First-principles data

r2SCAN gives TaLu2LiO6 (P21/c, No. 14) (remark: doubtful) a hole conductivity effective mass (directional harmonic mean) of 2.312 m_0.

BEEF-vdW predicts that BaCaBiF (P4/nmm) (remark: doubtful) has a hole conductivity effective mass (directional harmonic mean) of 0.924 m_0.

r2SCAN gives Zn3SnTeSe3 (Pm, No. 6) (remark: doubtful) a hole conductivity effective mass (directional harmonic mean) of 0.689 m_0.

r2SCAN gives ScCd2NaSe3S (Cm, No. 8) a hole conductivity effective mass (directional harmonic mean) of 0.966 m_0.

r2SCAN gives Au2Cs3Br (P4/mmm, No. 123) a hole conductivity effective mass (directional harmonic mean) of 0.420 m_0.

LDA predicts that BaSrZnMoO6 (F-43m) (remark: doubtful) has a hole conductivity effective mass (directional harmonic mean) of 0.722 m_0.

rVV10 predicts that Al4SeS3Cl4 (P1, No. 1) has a hole conductivity effective mass (directional harmonic mean) of 1.357 m_0, a GH of 10.68 GPa, a polycrystalline Young's modulus (Hill) of 27.08 GPa, a highest phonon frequency at q = 0 for the cell used in the calculation of 542.6 cm-1, an energy of mixing ΔE_mix (reference states: AlSCl and AlSeCl, both in space group C2/m) of 2.264 meV per atom and a Poisson's ratio (Hill) of 0.268.

PBEsol+D3(BJ) gives Ga4CdZnO8 (F-43m, No. 216) (remark: doubtful) a hole conductivity effective mass (directional harmonic mean) of 1.856 m_0.

BEEF-vdW gives TiHf4S6Se4 (P3m1, No. 156) (remark: doubtful: the gap is so narrow that the bands may be inverted) a hole conductivity effective mass (directional harmonic mean) of 0.174 m_0.

SCAN gives SnCdNaTlS4 (I-4, No. 82) a hole conductivity effective mass (directional harmonic mean) of 1.969 m_0.

AM05 gives In2AlGaB2P6 (P1) a hole conductivity effective mass (directional harmonic mean) of 0.254 m_0.

r2SCAN gives IrLiTe2 (P63/mmc, No. 194) a hole conductivity effective mass (directional harmonic mean) of 0.501 m_0.

PBEsol predicts that CdBa3O4 (Cmmm, No. 65) (remark: doubtful) has a hole conductivity effective mass (directional harmonic mean) of 0.840 m_0.

r2SCAN gives Na2TlCl3 (Immm) a hole conductivity effective mass (directional harmonic mean) of 0.801 m_0.

r2SCAN predicts that In2LuAlSe2S4 (P1) has a hole conductivity effective mass (directional harmonic mean) of 0.922 m_0, a highest phonon frequency at q = 0 for the cell used in the calculation of 334.7 cm-1 and an energy of mixing ΔE_mix (reference states: In2LuAlS6 and In2LuAlSe6, both in space group R3) of 8.714 meV per atom.

TASK gives MgSr2Sb2 (Cmc21, No. 36) a hole conductivity effective mass (directional harmonic mean) of 0.667 m_0.